Computed values

Sc₄Ni₃PtSe₁₄ (R3̄m, rhombohedral) / DFT (LDA) (remark: doubtful: it includes the strain energy of another functional's geometry) / excess enthalpy over a mechanical mixture of Fd3̄m Sc₂Ni₂Se₇ and Fd3̄m Sc₂Pt₂Se₇: 4.147 meV/atom